Simulation summary

According to r²SCAN with HSE06 band edges, carbon at the oxygen position in lithium metagermanate (Li₂GeO₃) in No. 36 (site 4a at 0 0.37 0.86) (remark: further charges may be stable) has a unpaired electrons (charge +4) of 0.00, a unpaired electrons (charge 0) of 2, a unpaired electrons (charge -1) of 1 and a unpaired electrons (charge -2) of 0.00.

According to r²SCAN+rVV10 with HSE06 band edges, antisite tellurium on the indium sublattice in InAlTe₃ in No. 9 (remark: further charges may be stable) has a unpaired electrons (charge +1) of 0.00, a unpaired electrons (charge 0) of 1, a unpaired electrons (charge -1) of 0.00, a unpaired electrons (charge -2) of 1 and a unpaired electrons (charge -3) of 0.00.

At the r²SCAN with HSE06 band edges level, interstitial Y in YScO3 in Pnma shows a unpaired electrons (charge +3) of 0.00, a unpaired electrons (charge +2) of 1, a unpaired electrons (charge +1) of 0.00, a unpaired electrons (charge -1) of 0.00 and a unpaired electrons (charge -2) of 1.

At the r²SCAN with HSE06 band edges level, an arsenic-site vacancy in YZnAsO in No. 129 (remark: further charges may be stable) shows a unpaired electrons (charge +1) of 0.00, a unpaired electrons (charge -1) of 0.00, a unpaired electrons (charge -2) of 1 and a unpaired electrons (charge -3) of 0.00.

At the r²SCAN with HSE06 band edges level, interstitial H in MoO3 in P63/m shows a unpaired electrons (charge +1) of 0.00 and a unpaired electrons (charge 0) of 1.

According to r²SCAN with HSE06 band edges, K on Ba's site in Ba2Mg3F10 in C2/m (site 4i at 0.11 0 0.72) (remark: further charges may be stable) has a unpaired electrons (charge 0) of 1 and a unpaired electrons (charge -1) of 0.00.

At the r²SCAN with HSE06 band edges level, a silicon-site vacancy in orthorhombic barium silicide in No. 62 (site 4c at 0.41 0.25 0.59) shows a unpaired electrons (charge +2) of 0.00, a unpaired electrons (charge +1) of 1 and a unpaired electrons (charge 0) of 2.

At the r²SCAN with HSE06 band edges level, a silver-site vacancy in silver(I) tellurite (Ag₂TeO₃) in No. 14 (site 4e at 0.26 0.75 0.89) (remark: further charges may be stable) shows a unpaired electrons (charge 0) of 1 and a unpaired electrons (charge -1) of 0.00.

At the r²SCAN with HSE06 band edges level, Sc vacancy in half-Heusler ScNiSb in F-43m (remark: further charges may be stable) shows a unpaired electrons (charge -1) of 2, a unpaired electrons (charge -2) of 1 and a unpaired electrons (charge -3) of 0.00.

According to r²SCAN with HSE06 band edges, magnesium at the aluminum position in yttrium aluminium monoclinic (Y₄Al₂O₉) in No. 14 (site 4e at 0.35 0.68 0.89) has a unpaired electrons (charge +1) of 0.00, a unpaired electrons (charge 0) of 1 and a unpaired electrons (charge -1) of 0.00.

According to r²SCAN with HSE06 band edges, a rhodium self-interstitial in spinel zinc rhodate (remark: further charges may be stable) has a unpaired electrons (charge +3) of 0.00, a unpaired electrons (charge +2) of 1 and a unpaired electrons (charge 0) of 1.

According to r²SCAN+rVV10 with HSE06 band edges, an oxygen-site vacancy in dilithium naphthalenedicarboxylate (C₁₂H₆Li₂O₄) in No. 14 (site 4e at 0.1 0.67 0.57) has a unpaired electrons (charge +1) of 1 and a unpaired electrons (charge 0) of 0.00.